Calculated properties

According to PBEsol, Ta_La× in strontium lanthanum tantalum oxide (Sr₂LaTaO₆) [P2₁/c] (40 atoms per supercell, pure elements as reference) has an E_f of 3.7 eV.

According to PBEsol, La_Ca× in BaCa₂LaAg₄ intermetallic [R3̄m] (32 atoms per supercell, pure elements as reference) has an E_f of 0.3 eV.

According to OFR2, V_In× (site 2 of 2) in palladium indium antimonide (Pd₁₂In₃Sb) [P4/mmm] (32 atoms per supercell, pure elements as reference) (remark: doubtful: it includes the strain energy of another functional's geometry) has an E_f of 3.6 eV.

At the r2SCAN+D3(BJ) level, V_Cd× (site 1 of 4) in Cd₄Zn₃S₆Se [R3m] (42 atoms per supercell, pure elements as reference) (remark: doubtful: it includes the strain energy of another functional's geometry) shows an E_f of 4.4 eV.